DFT results

| Compound | Space group | Functional | Result |
|---|---|---|---|
| monoclinic ZrTiO$_4$ | P2/c, monoclinic | DFT (r2SCAN) | minimum titanium–oxygen bond distance d$_{min}$ 1.85 Å; minimum zirconium–oxygen bond distance d$_{min}$ 2.12 Å |
| monoclinic Ba$_4$Sr$_3$Ca | C2/m, monoclinic | DFT (r2SCAN) | net spin moment 0.0 μB per atom |
| TiFePtGa | F-43m | DFT (r2SCAN) | avg. Bader charge (Ti) 1.45 e; avg. Bader charge (Fe) -0.12 e; avg. Bader charge (Pt) -1.62 e; avg. Bader charge (Ga) 0.29 e |
| hexagonal TaV$_3$Te$_8$ | P$\bar{6}$m2, hexagonal | r²SCAN+rVV10 | avg. Bader charge (Ta) 1.28 e; avg. Bader charge (V) 1.13 e; avg. Bader charge (Te) -0.58 e |